Calculated properties

Formula	Symmetry	System	Theory	Remark	Result	experiment
(0001)-oriented hexagonal As2 Cu1 Zr6 surface	P-62m	Zr3Cu termination above Zr3As2 and, on the other side, Zr3As2 termination above Zr3Cu	r²SCAN	-	average surface energy 1.77 J/m^2; isotropic part of the mean tensile surface stress 1.9 N/m	-
tetragonal Ag2 Ca1 O4	I41/a	F dopant on an O site, atomic chemical potentials pinned by the products of host decomposition	r2SCAN with HSE06 band edges	further charges may be stable	formation energy for EF in the middle of the band gap 0.81 eV	-
tetragonal Be1 Cd1 S2	I-42d	vanadium dopant on a Cd site, under the most favorable growth conditions for the defect	r2SCAN with HSE06 band edges	-	formation energy for EF in the middle of the band gap 1.16 eV	-
tetragonal Ag1 In1 S4 Zn2	I-42m	S vacancy, under the most favorable growth conditions for the defect	r2SCAN with HSE06 band edges	-	formation energy for EF in the middle of the band gap 1.86 eV	-
orthorhombic In1 La3 O6	Cmc21	Zr dopant on a La site, Wyckoff position 8b at (0.2, 0.39, 0.04), most favourable chemical potential limit for the defect	r2SCAN with HSE06 band edges	further charges may be stable	formation energy for EF in the middle of the band gap 0.44 eV	-
monoclinic Bi2 O6 S1	C2/c	C dopant on an O site, 8f site at (0.09, 0.36, 0.78), most favorable growth conditions for the defect	r2SCAN with HSE06 band edges	further charges may be stable	energy of formation for net charge +4 with the electron chemical potential at the VBM -4.10 eV; energy of formation for net charge +2 with the electron chemical potential at the VBM 0.69 eV; energy of formation for net charge +1 with the electron chemical potential at the VBM 2.81 eV; energy of formation for net charge 0 with the electron chemical potential at the VBM 5.22 eV; energy of formation for net charge -1 with the electron chemical potential at the VBM 7.20 eV; energy of formation for net charge -2 with the electron chemical potential at the VBM 9.23 eV	-
NaCa2Si3O8(OH)	P-1	H vacancy, in the growth that favours it most	r2SCAN with HSE06 band edges	-	energy of formation for net charge +1 with the electron chemical potential at the VBM 1.08 eV; energy of formation for net charge 0 with the electron chemical potential at the VBM 1.59 eV; energy of formation for net charge -1 with the electron chemical potential at the VBM 3.45 eV	-
monoclinic ZrO2	-	pair made of a Ca dopant on a Zr site and a Ti dopant on a Zr site	HSE	the host may rearrange around Ca_Zr–Ti_Zr(+1); a lower state of Ca_Zr–Ti_Zr(+1) may be missing; the host may rearrange around Ca_Zr(0)	binding energy (Ca_Zr^× + Ti_Zr^• -> (Ca_Zr-Ti_Zr)^•, energy released on pairing) 0.87 eV	-
chalcopyrite MgGeAs2	-	Ge vacancy, under the most favorable growth conditions for the defect	r2SCAN with HSE06 band edges	further charges may be stable	formation energy for EF in the middle of the band gap 1.92 eV	-
zinc-blende InSb	F-43m	(110) surface, ending in InSb over InSb, from the bulk band edges	r2SCAN+rVV10	-	conduction band minimum below the vacuum level 4.60 eV	electron affinity 4.59 eV (single crystal, (110) face, photoelectric threshold minus gap)
Y4Fe3B6	C2/m	(110) surface, ending in half a plane of B over Y, Y, 2 B and Fe	r²SCAN	-	out-of-plane displacement of outer boron atoms (positive away from the slab centre) -0.16 angstrom	-
monoclinic In2 Mo1 O10 Te2	P21/c	self-trapped hole (STH)	r2SCAN+rVV10	-	EST 0.56 eV; level position above the VBM 1.44 eV; lattice distortion energy 0.88 eV; barrier height for site-to-site hopping 0.18 eV	-
Re6Se7I4	R3c	I vacancy, site 6a at 0 0 0.14, in equilibrium with the phases into which the crystal would decompose	r2SCAN+rVV10 with HSE06 band edges	further charges may be stable	energy of formation for net charge 0 with the electron chemical potential at the VBM 1.83 eV; energy of formation for net charge -1 with the electron chemical potential at the VBM 2.91 eV	-
Ti4O5	I4/m	neutral Ti vacancy, Ti-rich	r2SCAN+U	-	ΔEf 1.06 eV	-
PbFCl-type NdOCl	-	Se dopant on a Cl site	r2SCAN with HSE06 band edges	-	ZPL energy for electron capture by the 0 charge state 4.06 eV; Franck–Condon shift for electron capture at charge 0 0.83 eV; mean energy of the phonons coupled to electron capture by a center of charge 0 36 meV; Huang–Rhys factor (lower bound) for electron capture in the 0 charge state 23.0; classical energy barrier to non-radiative electron capture by the defect in charge state 0 3.13 eV; photoluminescence peak energy for radiative recombination of a conduction-band electron with the defect in charge state 0 3.23 eV	-
monoclinic Cd1 Mg2 Se3	Cc	Mg vacancy, 4a site at (0, 0.08, 0)	r2SCAN+rVV10 with HSE06 band edges	-	number of singly occupied orbitals in the +2 charge state 0.00; number of singly occupied orbitals in the -1 charge state 1; number of singly occupied orbitals in the -2 charge state 0.00	-
Al2GeO5	Pnnm	(110) surface, ending in 2 O over half a plane of Al2Ge2O2 and O, from the bulk band edges	r²SCAN	-	valence band maximum below the vacuum level 9.53 eV	-
cubic Ge1 K4 Se4	P-43n	F dopant on a Se site, crystallographic site 24i, (x, y, z) = (0.1, 0.35, 0.61)	r2SCAN+rVV10 with HSE06 band edges	further charges may be stable	E(+1/-1) - E_VBM 1.88 eV; E_CBM - E(+1/-1) 1.36 eV	-
clinopyroxene MgGeO3	-	native Mg interstitial	r2SCAN with HSE06 band edges	further charges may be stable	E(+2/0) - E_VBM 3.05 eV; E_CBM - E(+2/0) 1.54 eV	-
(0 0 1)-oriented triclinic Cl9 In1 Li1 Nb3 surface	P-1	Cl termination above In and Cl	r²SCAN	-	out-of-plane displacement of outer chlorine atoms (positive away from the slab centre) -0.04 angstrom	-
monoclinic Bi3 S6 Sb1	P21/m	S vacancy, Wyck. 2e, frac. coords 0.75 0.25 0.2, defect's lowest-energy growth limit	r2SCAN+rVV10 with HSE06 band edges	further charges may be stable	energy of formation for net charge +2 with the electron chemical potential at the VBM -1.39 eV; energy of formation for net charge +1 with the electron chemical potential at the VBM -0.03 eV; energy of formation for net charge 0 with the electron chemical potential at the VBM 0.93 eV	-
(1 1 1)-oriented tetragonal La3 N11 Si6 surface	P4bm	La termination above 2 N, from the bulk band edges	r²SCAN	-	valence band maximum below the vacuum level 3.73 eV	-
Mg2C	Fm-3m	Li on Mg's site	DD-RSH-CAM	-	E(0/-1) - E_VBM 0.09 eV; E_CBM - E(0/-1) 1.46 eV	-
SrO2	C2/c	S on O's site	HSE	-	E(+1/0) - E_VBM 1.15 eV; E_CBM - E(+1/0) 4.02 eV	-